{"formula": "URhGa5", "sg": "P4/mmm", "case": "+0.8% uniaxial strain along [100]", "xc": "PBEsol", "theoretical bandgap energy [eV]": 0.00}
{"formula": "YReFe4", "sg": "F-43m", "xc": "BEEF-vdW", "DOS near EF (about ±0.2 eV) [states/eV per atom]": 1.242, "spin polarisation of the electronic states near the Fermi level [%]": 41.98, "largest atomic spin magnetic moment [Bohr magnetons]": 2.189}
{"formula": "Mg3S2Se", "sg": "Cc", "xc": "HSE06", "lattice parameter a [Å]": 7.043, "lattice parameter b [Å]": 12.21, "lattice parameter c [Å]": 7.038, "D_calc [g cm⁻³]": 2.514, "average nearest-neighbour interatomic distance [Å]": 2.469, "angle β between the conventional lattice vectors a and c [°]": 109.4}
{"formula": "Ge4SSeTe2", "sg": "R3m", "case": "R3m order with 20% unlike pairs", "xc": "HSE06", "theoretical bandgap energy [eV]": 0.57}
{"formula": "Rb3TaCO8", "sg": "Cm", "xc": "r²SCAN", "theoretical bandgap energy [eV]": 4.04}
{"formula": "TiZr2S2Se4", "sg": "P3m1", "case": "at 0.5 GPa", "xc": "rVV10", "K0 [GPa]": 40}
{"formula": "Sc3Zr3VBi2", "sg": "P-62m", "xc": "PET-OMat-S (machine-learned potential)", "remark": "without LO-TO splitting", "highest Γ-point phonon frequency [cm⁻¹]": 272}
{"formula": "Ti2Co5NiAl4", "sg": "I4/mmm", "xc": "PET-OMat-S (machine-learned potential)", "stiffness matrix element C44 [GPa]": 102.0, "Poisson's ratio νH in the Hill approximation": 0.304, "longitudinal sound speed in the polycrystalline material [km/s]": 6.465, "transverse sound velocity vt of the polycrystalline aggregate [km/s]": 3.431, "elastic Debye temperature θD [K]": 494.9}
{"formula": "LiBiOSe", "sg": "P4/nmm", "xc": "HSE06", "D_calc [g cm⁻³]": 7.347, "average nearest-neighbour interatomic distance [Å]": 2.427, "lattice parameter a [Å]": 3.955, "lattice parameter c [Å]": 8.984, "average distance from the Li site to its 8 nearest neighbors [Å]": 2.662}
{"formula": "Fe3CoPdNi", "sg": "P4mm", "xc": "EAM (force field)", "remark": "doubtful: it relaxed to a cell whose proportions differ from the given one's by over 8%", "K0 [GPa]": 164}
{"formula": "Ba2SrCu3As3", "sg": "R32", "case": "-0.5% uniaxial strain along [11-20]", "xc": "r²SCAN", "DOS near EF (about ±0.4 eV) [states/eV per atom]": 0.226, "strain energy [meV atom⁻¹]": 0.230, "tension-positive uniaxial stress [GPa]": -0.573}
{"formula": "Ag7Bi3", "sg": "C2/m", "xc": "PBEsol", "K0 [GPa]": 85}
{"formula": "Hg2PbS3", "sg": "P-3m1", "xc": "SCAN", "DOS near EF (about ±0.2 eV) [states/eV per atom]": 0.130}
{"formula": "ordered Ge6.5Si0.5C", "sg": "Cm", "case": "-3% uniaxial strain along [001]", "xc": "HSE06", "volume per atom [Å³/atom]": 19.2}
{"formula": "Ga4AlAs5", "sg": "I-4", "case": "+1.5% biaxial strain in the (001) plane, other dimensions held", "xc": "GFN1-xTB (tight binding)", "remark": "without LO-TO splitting", "highest Γ-point phonon frequency [cm⁻¹]": 300}
{"formula": "Mo2GaC", "sg": "P-6m2", "xc": "MACE-MPA-0 (machine-learned potential)", "formation energy per atom [eV atom⁻¹]": -0.10}